Simulation summary

Calculations on a Zn atom (bonded to 4 O; to 5 O without the defect; 2.45 Å from the defect) at interstitial H (charge -1; as H on metal; nearest metals In at 1.7 Å, Zn at 2.5 Å, Ga at 2.7 Å, Ga at 2.7 Å and Ga at 3.6 Å) in a-InGaZnO4 cooled at a rate of 3 × 10¹² K/s with DFT-r2SCAN (remark: such values missed their lab check; a learned potential made the glass; usually not the lowest form at this charge; includes a lasting rearrangement of the glass) yield a ⁶⁷Zn quadrupole coupling constant (C_Q) of 29.8 MHz and a η_Q of 0.32.
Calculations on a Zn atom (bonded to 4 O; to 5 O without the defect; 2.12 Å from the defect) at an O vacancy (charge 0; the missing O was bonded to 1 In and 3 Zn; nearest metals Zn at 1.7 Å, Zn at 1.8 Å, Zn at 2.1 Å, In at 2.2 Å and Zn at 2.9 Å) in amorphous InZnO_x (In/Zn = 1/5) with LAK on r2SCAN geometries (remark: such values missed their lab check; a learned potential made the glass; it may ionize in a larger cell) yield a ⁶⁷Zn quadrupole coupling constant (C_Q) of 28.0 MHz.
Calculations on a Zn atom (bonded to 4 O at 1.94 to 2.07 Å) in amorphous GaZnO_x (Ga/Zn = 1/5) (defect-free, quenched sample 1) with HSE06 on r2SCAN geometries (remark: such values missed their lab check; a learned potential made the glass) yield a ⁶⁷Zn quadrupole coupling constant (C_Q) of -17.3 MHz.
Calculations on a Zn atom (bonded to 5 O; 3.34 Å from the defect) at interstitial H (charge -1; as H on metal; nearest metals Zn at 1.6 Å, Zn at 1.7 Å, Ga at 2.3 Å, Zn at 2.8 Å and In at 3.1 Å) in amorphous In-Ga-Zn oxide (In:Ga:Zn = 1:3:6) with HSE06 on r2SCAN geometries (remark: such values missed their lab check; a learned potential made the glass; usually not the lowest form at this charge) yield a ⁶⁷Zn quadrupole coupling constant (C_Q) of -13.4 MHz.
Calculations on a Zn atom (bonded to 4 O; 3.08 Å from the defect) at an O vacancy holding one H (charge +1; as H on metal; the missing O was bonded to 1 In and 3 Zn; nearest metals Zn at 1.7 Å, In at 2.1 Å, Zn at 2.2 Å, Zn at 2.5 Å and Zn at 3.1 Å) in amorphous InZnO_x (In/Zn = 1/3) with HSE06 on r2SCAN geometries (remark: such values missed their lab check; a learned potential made the glass) yield a ⁶⁷Zn quadrupole coupling constant (C_Q) of 14.4 MHz.
Calculations on a Zn atom (bonded to 4 O; to 5 O without the defect; 3.89 Å from the defect) at an O vacancy holding one H (charge +1; as H on metal; the missing O was bonded to 1 In and 2 Zn; nearest metals Zn at 2.0 Å, Zn at 2.2 Å, In at 2.5 Å, Zn at 3.0 Å and In at 3.1 Å) in amorphous In-Ga-Zn oxide (In:Ga:Zn = 2:1:3) with LAK on r2SCAN geometries (remark: such values missed their lab check; a learned potential made the glass) yield a ⁶⁷Zn quadrupole coupling constant (C_Q) of -17.5 MHz.
Calculations on a Zn atom (bonded to 4 O at 1.89 to 2.13 Å) in amorphous In-Ga-Zn-O (In:Ga:Zn = 4:2:3) (defect-free, quenched sample 3) with DFT-r2SCAN (remark: such values missed their lab check; a learned potential made the glass) yield a ⁶⁷Zn quadrupole coupling constant (C_Q) of 31.5 MHz and a η_Q of 0.68.